[HSE06//r2SCAN+rVV10] Si(111) with a full top-site F termination (one F per top Si atom) after adsorbing 6.9 F per nm², reaction HF(g) → F(surface) + 1/2 H2(g), surface area of 1.15 nm² per cell (remark: r2SCAN+rVV10 missed its lab check on metals; a rebuilt layer, which a real surface needn't reach): mean differential reaction energy over the range from zero to this coverage = -0.87 eV
[RPBE//r2SCAN+rVV10] clean Nb(110) surface after uptake of 4.3 S atoms/nm², reaction S(g) → S(surface), surface area of 0.92 nm² per cell (remark: r2SCAN+rVV10 missed its lab check): mean differential reaction energy over the range from zero to this coverage = -6.03 eV